DFT results

Q: What does HSE06 (relaxed in HSE06) give for F at an interstitial site in amorphous Ga-Zn oxide (Ga:Zn = 5:1 at. ratio) (Fermi level at the conduction band edge, relative to ½F₂) (remark: a learned potential made the glass; not checked against measurements)?
A: The SD of E_form over sites (charge state -1) is 0.18 eV.

Task: estimate the HSE06 (relaxed in HSE06) result for O at an interstitial site in amorphous In-Ga oxide (In:Ga = 1:1 at. ratio) (Fermi level at the conduction band edge, relative to ½O₂) (remark: a learned potential made the glass; not checked against measurements, and a related check on crystals missed).
Answer: SD of E_form over sites (charge state -2) 0.37 eV